Simulation summary

At the r2SCAN+rVV10 level, hexagonal RbYTe₂ (space group P6₃/mmc) (remark: without LO-TO splitting) shows a highest-frequency Γ mode without LO–TO splitting of 195 cm^-1.
According to r2SCAN+rVV10, PtF4 (space group P2/c) (remark: without LO-TO splitting) has a highest-frequency Γ mode without LO–TO splitting of 673 cm^-1.
According to r2SCAN+U, Ca3CoMnO6 (space group C2/c) (remark: has imaginary modes; without LO-TO splitting) has a highest-frequency Γ mode without LO–TO splitting of 669 cm^-1.
At the r²SCAN level, K3AgCr2O8 (space group P-3m1) (remark: has imaginary modes; without LO-TO splitting) shows a highest-frequency Γ mode without LO–TO splitting of 982 cm^-1.